DFT results

At the vdW-DF2 level, the (10-10) surface of scandium nickel aluminum silicide (Sc3NiAl3Si2) (space group P-62m, #189) (d_slab = 22.7 Å) (remark: doubtful: it includes the strain energy of another functional's geometry) shows a surface energy σ of 1.0 J/m2.
According to GGA-PBEsol, the (001) surface of aragonite CaCO3 (space group Pnma) (7.9 Å film) has a surface energy σ of 0.6 J/m2. Measurements on CaCO3 (R-3c) find a surface energy of 0.23 J/m² (single crystal, solid-vapour).
According to r2SCAN+rVV10, the (101) surface of WNi3Zn2 intermetallic (space group P4/mmm, #123) (d_slab = 12.9 Å) has a DOS within ~0.2 eV of E_F of 0.554 states/eV per atom.
According to HSE06+D3(BJ), a sheet of Hf2PSe2 (space group R-3m, #166) (1-layer-thick film) (remark: doubtful: it includes the strain energy of another functional's geometry) has an enthalpy of formation of -1.4 eV/atom.
At the GGA-PBEsol level, neutral interstitial Y in potassium yttrium bismuth sulfide (K2YBiS4) (space group P2/m, #10) (32 atoms per supercell) shows a calculated widest gap in the density of states around E_F of 1.090 eV and a calculated E_LUMO − E_HOMO of 0.161 eV.
According to HSE, the (100) surface of ZnInNO (space group Pca21) (8.8 Å film) has a valence band maximum below the vacuum level of 5.9 eV.
At the WC level, Ag4GeHg2S8Si (space group Pm, #6) (remark: doubtful: it includes the strain energy of another functional's geometry) shows an enthalpy of formation of -0.3 eV/atom.
According to GGA-PBEsol, InSbTe4 (space group C2/m) has a volume of 30 A^3/atom.
According to GGA-PBEsol, the (010) surface of BaCaHgBi2 intermetallic (space group Cmc21, #36) (d_slab = 9.3 Å) has a surface energy σ of 0.5 J/m2.
According to optB88-vdW, Mo2W2Cr9 (space group R3m) has a DOS within ~0.4 eV of E_F of 1.188 states/eV per atom.
According to MACE-MPA-0+D3(BJ) (machine-learned potential), P incorporated on the N sublattice (next to 6 Y) in yttrium scandium nitride (YScN2) (space group P-3m1, #164) (1 out of 24) has a ΔE_sub of 3.2 eV.
According to HISS, Ni incorporated on the Zn sublattice in ZnIn7 intermetallic (space group Fm-3m, #225) (1 out of 4) has a DOS within ~0.4 eV of E_F of 0.425 states/eV per atom.